DFT results

ordered Ga0.5Al0.5P (P-4m2, #115) (-0.8% equibiaxial strain in (110)) was studied in r2SCAN, where its ε_⊥ (normal to the (110) plane) equals 0.742 %.

Al2LiSc3 (P4/mmm, #123) was studied in r2SCAN (remark: without LO-TO splitting), where its highest phonon wavenumber at q = 0 (without LO–TO splitting) equals 344 cm^-1.

Within r2SCAN, Cu5In (C2/m) (-1.5% biaxial strain in the (001) plane) is found to have a density of states within about 0.2 eV of the Fermi energy of 0.295 states/eV per atom, a total energy per atom referenced to zero strain of 4.829 meV/atom and an avg. in-plane stress (+ = tension) of -4.033 GPa.

Within PBEsol, Pb2FeNbO6 (P4/mmm) (remark: doubtful) is found to have an enthalpy of formation of -1.74 eV per atom.